First-principles data

Calculations on YNiCuZn [R3m] (-1% [11-20] uniaxial strain) with SOGGA11 yield a calculated band gap Eg of 0.0 eV. Calculations on TiRuAl2 [F-43m] (ε_biax = +2.25% in the (111) plane, all other strains zero) with LDA yield a calculated band gap Eg of 0.3 eV. With N12, we obtain for Lu2CuO4 [I4/mmm] a calculated band gap Eg of 0.0 eV. With WC, we obtain for brookite titanium dioxide [Pbca] a calculated band gap Eg of 2.3 eV. Experimentally, it has a band gap of 3.2 eV (brookite, approximate). With evGW0@r2SCAN, we obtain for NaCuBi2O2S2 [P-4m2] a calculated band gap Eg of 1.5 eV. With LDA, we obtain for Ta2Sn2S7Se [P3m1] a calculated band gap Eg of 0.0 eV. Calculations on Ba3IrO6 [Fm-3m] with r2SCAN yield a calculated band gap Eg of 0.5 eV. Calculations on Cd6MgZnS6Se2 [Fmm2] (+1.2% biaxial strain parallel to (010)) with HSE06 yield a calculated band gap Eg of 2.0 eV. Calculations on Si5H10N2Te2 [C2/c] (under 6 GPa) with sX-LDA yield a calculated band gap Eg of 2.3 eV. Calculations on UCuP2 [I4/mmm] (ε_biax = +4.5% in the (001) plane, all other strains zero) with AM05 yield a calculated band gap Eg of 0.0 eV. With LDA, we obtain for CaScSb2 [I4/mmm] (+3.6% biaxial strain in the (001) plane, other dimensions held) a calculated band gap Eg of 0.0 eV. With LDA, we obtain for CdCu2ZnO4 [Pmmm] a calculated band gap Eg of 0.0 eV.